compound	system	theory	Wiberg bond index (WBI) for the In-O bond to the departing group	q_IAO(central In) [e]	leaving-oxygen IAO charge [e]
second transition state in the aqueous cleavage of the In-O bond of In(OH)2(H2O)-OIn(OH)2(H2O) (a cluster model of In2O3) by HO2⁻ (keeping its O-O bond)	3 further explicit waters, etchant at 1 mol/L, a path on which the metal first binds the new group; at this point: H transfer	ωB97M-V/SMD//B3LYP-D4	0.37	1.54	-0.91